Calculated properties

Crystal  Symmetry  Case  Functional  Result  measured
tetragonal ZnHfN$_{2}$  No. 122  ε$_{biax}$ = +2.4% in the (001) plane, all other strains zero  r2SCAN+D3(BJ)  computed lowest direct bandgap 3.169 eV  -
cubic Au$_{3}$VSe$_{4}$  No. 215  -  HSE06 hybrid DFT  computed lowest direct bandgap 1.564 eV  -
tetragonal GeSi$_{2}$  No. 141  -  GFN1-xTB (tight binding)  computed lowest direct bandgap 0.167 eV  -
hexagonal La2O3  P-3m1  -0.75% uniaxial strain along [1-100]  DFT-LDA  computed lowest direct bandgap 3.801 eV  La2O3 (C-form, Ia-3): optical gap 5.6 eV (film, onset of strong absorption, UV absorption edge)
tetragonal Ti$_{4}$Pt$_{4}$PbSi$_{3}$  No. 121  lattice fixed to that of Ti$_{4}$Pt$_{4}$GeSi$_{3}$  r2SCAN meta-GGA  computed lowest direct bandgap 1.141 eV  -
rhombohedral KNa$_{2}$Au$_{3}$SbP  No. 160  ε$_{biax}$ = +1.6% in the (0001) plane, all other strains zero  HSE06 hybrid DFT  computed lowest direct bandgap 1.092 eV; energy difference ΔE with respect to the unstrained lattice 2.408 meV atom⁻¹; avg. in-plane stress (+ = tension) 0.895 GPa  -
hexagonal SrHOI  No. 186  -  SCAN+rVV10  computed lowest direct bandgap 4.069 eV  -
tetragonal BaPdTe  No. 109  -  SOGGA11-X  computed lowest direct bandgap 2.539 eV  -
trigonal ZnTiN$_{2}$  No. 156  -  B1WC  computed lowest direct bandgap 2.515 eV  -
rhombohedral CdInPSe  No. 160  -  evGW0@r2SCAN  computed lowest direct bandgap 1.356 eV  -
GaNbO4  P21212  -  DD-r2SCANH  computed lowest direct bandgap 4.324 eV  -
monoclinic TlAlPAs  No. 8  -  DFT-LDA  computed lowest direct bandgap 0.208 eV  -